Si2N2O [Cmc21], P on Si's site, charge +1, atom: O with 1 P at 1.56 Å and 1 Si at 1.69 Å, 1.6 Å from the defect; HSE06 ΔSCF on r²SCAN geometries (remark: such values missed their lab check); O 1s core-level binding energy shift from the defect-free crystal 1.77 eV
gas-phase reaction Ru(C2H5)Cp(CO) + B(OH)(OSiH3)2 → RuH(OB(OSiH3)2)(C2H5)Cp(CO), second reactant: a molecular model of boron's hydroxyl; surface modeled: silica; transition-state theory with Eckart tunneling on PBE0-D3(BJ)//ωB97X-D3(BJ) (remark: not checked against measurements); log10 rate constant (cm3 molecule-1 s-1, 100 °C, high-P limit) -27.5; log10 rate constant (cm3 molecule-1 s-1, 200 °C, high-P limit) -25.2; log10 rate constant (cm3 molecule-1 s-1, 300 °C, high-P limit) -23.6; log10 rate constant (cm3 molecule-1 s-1, 400 °C, high-P limit) -22.5
amorphous InGaZnO4 (cooled at 270 K/ps), Zn atom (bonded to 4 O; 3.09 Å from the defect) at an O vacancy holding two H (charge 0; as two H on metals; the missing O was bonded to 3 Zn; nearest metals Zn at 1.6 Å, Zn at 2.1 Å, Zn at 2.3 Å, Zn at 3.1 Å and In at 3.7 Å); r²SCAN (remark: not checked against measurements; a learned potential made the glass; with the core hole its sign may differ); Zn 1s binding energy shift in the initial-state approximation, relative to the Zn mean in the pristine film 0.02 eV; defect-induced initial-state shift in the Zn 1s binding energy of the same atom 0.13 eV
cubic Ta [Im-3m, No. 229], H–vacancy complex, H coordinated by 5 Ta; PBEsol on rescaled r²SCAN geometries; ZPE-uncorrected E_bind(H_i–vacancy) with attraction taken as positive 0.35 eV; zero-point-corrected vacancy binding energy E_bind of interstitial H (ZPE from r2SCAN, positive when binding is favorable) 0.44 eV
a shorted capacitor of polar (Pca21) ZrO2 (111) between W-ended WN(0001) electrodes, 6 cation planes thick, NiAs-type WN strained to fit the film, abrupt single-domain model, polarization counted from cubic fluorite; r²SCAN+rVV10 (remark: not checked against measurements); minimum principal strain of the electrode matched to the film (tensile positive) -4.1 %; highest eigenvalue of the in-plane strain tensor of the electrode matched to the film (tension positive) -1.6 %
surface-bound PF3 on the (0001) facet of cobalt, simulation cell of 0.85 nm² in the surface plane; rev-vdW-DF2; work function at an adsorbate density of 4.7 nm⁻² 5.71 eV; mean atoms-in-molecules (Bader) net charge per adsorbate at 4.7 per square nanometre -0.08 e; work function at an adsorbate density of 5.9 nm⁻² 5.73 eV; mean atoms-in-molecules (Bader) net charge per adsorbate at 5.9 per square nanometre -0.11 e
the aqueous cleavage of the Ga-As bond of Ga(OH)2(H2O)-AsH2 (a cluster model of GaAs) by H2SO4, 3 further explicit waters, etchant at 1 mol/L, its parts already together, a path on which the metal first binds the new group; ωB97M-V/SMD//B3LYP-D4 (remark: this method missed its lab check; the metal has fewer neighbors than in many solids, so may react far more easily than its film; the metal may hold too few waters; ωB97M-V's barriers on metals are below measured ones); gas-phase electronic component of the free-energy barrier at 25 °C 119.5 kJ/mol; continuum solvation correction ΔΔG_solv to the free-energy barrier at 25 °C -38.6 kJ/mol; ΔZPVE term in ΔG‡ (25 °C) -14.0 kJ/mol; thermal enthalpy contribution to the Gibbs free energy of activation at 25 °C -2.5 kJ/mol; −TΔ‡S (25 °C) 6.8 kJ/mol
reaction NH3* + I* → NH2* + HI* on the Al/Co-terminated CoAl(110) surface; harmonic transition-state theory on optB88-vdW//rev-vdW-DF2 (remark: the same calculation in rev-vdW-DF2 missed its lab check on barriers); log10 of the forward rate constant in s⁻¹ at 200 °C, per site at unit coverages -6.5; log10 of the forward rate constant in s⁻¹ at 300 °C, per site at unit coverages -3.3; log10 of the forward rate constant in s⁻¹ at 400 °C, per site at unit coverages -1.0; log10 of the reverse rate constant in s⁻¹ at 300 °C, per site at unit coverages 11.2
single Cu adatom on the Mo_0.75Ir_0.25 top layer of Mo(110); GGA-PBEsol (remark: the same calculation in r2SCAN+rVV10 missed its lab check on metal adatoms; the added element's arrangement is assumed); adsorption energy referenced to the isolated gas-phase atom (negative if bound) -3.790 eV
NH2 adsorbed on an amorphous SiO2 surface carrying 4.1 F per nm², non-dissociative adsorption, θ = 0.69 nm⁻²; RPBE-D3//r²SCAN+rVV10 (remark: not checked against measurements; one small patch, and a learned potential made the glass; the surface is metastable, as it has a lower form); electronic adsorption energy ΔE_ads, exothermic negative -0.28 eV
anatase TiO2 supercell of 8 formula units with 1 Bi and 1 Ta substituting for Ti, most stable of the configurations tested, unstressed, P1 space group, axes in the ideal anatase setting with a ≤ b; r²SCAN+rVV10 (remark: not checked against measurements; includes local shifts around the defects); mean Ti polar displacement along the a axis 0.008 Å; mean polar displacement Δ_Ti along b 0.017 Å; average c-axis polar displacement of titanium atoms 0.071 Å
gas-phase dissociative electron attachment e⁻ + TeH(OMe) → Te(OMe)⁻ + H; CCSD(T)//ωB97X-D3(BJ) (remark: not checked against measurements); minimum energy thermochemically required for the reaction at 0 K 0.74 eV